Calculated properties

Formula & Symmetry & experiment & Theory & Heat of formation [eV/atom] \\
\hline
Sr(IO$_3$)$_2$ (strontium iodate) & C2/c & Sr(IO3)2 (P-1): formation enthalpy = -1019.2 kJ/mol (298 K) & r2SCAN & -1.09 \\
Zn$_2$SiS$_4$ & Pmn2$_1$ & - & PBE & -0.73 \\
MnO(OH) (manganese(III) oxide hydroxide) & P1 & MnO(OH) (monoclinic, P21/c): formation enthalpy = -577 kJ/mol (298 K) & PBE+U & -1.66 \\
brownmillerite-type Sr$_2$Co$_2$O$_5$ & Ima2 & - & r2SCAN & -2.10 \\
intermetallic GdMg$_2$Cu$_3$ & P4/nmm & - & r2SCAN & -0.10 \\
Cs2CoCrS4 & Fddd & - & r2SCAN+rVV10 & -1.07 \\
NaClO$_4$·H$_2$O & Pna2$_1$ & NaClO4(H2O) (monoclinic, C2/c): formation enthalpy = -678 kJ/mol (298 K) & r2SCAN+rVV10 & -0.82 \\
intermetallic LiNpBi & P4/nmm & - & r2SCAN & -0.64 \\